| Formula | Space group | System | Functional | Remark | Result | experiment |
|---|---|---|---|---|---|---|
| 1T-tantalum disulfide | - | - | SevenNet-0 (machine-learned potential) | doubtful: it includes the strain energy of another functional's geometry | formation energy from the elements -1.03 eV per atom | TaS2 (phase not stated): formation enthalpy = -354 kJ/mol (298.15 K) |
| KNaCu2S2 | Cm, No. 8 | ordered Cm structure with 64% unlike-atom pairs | r2SCAN meta-GGA | - | formation energy from the elements -0.81 eV per atom | - |
| Sc5PdSi4 | P4/mmm, No. 123 | - | GGA-PBEsol | doubtful: the cell's symmetry or starting geometry may have kept it from a lower structure | cell length a 3.461 angstrom; lattice parameter c 14.48 angstrom | - |
| RbKHgSb | P-3m1, No. 164 | - | LAK | doubtful: it includes the strain energy of another functional's geometry | formation energy from the elements -0.29 eV per atom | - |